We ran harmonic transition-state theory on r²SCAN+rVV10//rev-vdW-DF2 on the reaction AlH(CH3)2* → AlH(CH3)* + CH3* on Al-terminated γ-TiAl(110) precovered with 4.4 N(CH3)2 per nm² (1.37 nm² cell) (remark: the same calculation in rev-vdW-DF2 missed its lab check on clean surfaces' barriers; the layer rearranges into a higher form than its reference, and a lower one may exist; an adsorbed state may be short-lived; only an estimate, as no saddle converged; the slab's lower magnetic state isn't used; further bonds break past the saddle) and found that its log10 of the forward rate constant in s⁻¹ (200 °C) is 5.5, its log10 of the forward rate constant in s⁻¹ (300 °C) is 6.6 and its log10 of the forward rate constant in s⁻¹ (400 °C) is 7.5.

When the reaction Zr-O + H2S → Zr-SH + H-O of one molecule with one Zr-O bond in ZrO$_{2}$ in non-crystalline form (at the bond with the lowest transition state found) is calculated with r²SCAN on r²SCAN+rVV10 geometries (remark: barely checked against measurements; a learned potential made the glass; probably about 0.2 eV too low, to judge by coupled cluster on molecules; the search is unsure in glasses with a metal; the molecule may have easier ways to react; the attacked bond doesn't fully break; includes the molecule's move from another atom, where it may react more easily), the activation barrier (from the molecule's lowest state beside the bond) is 0.19 eV.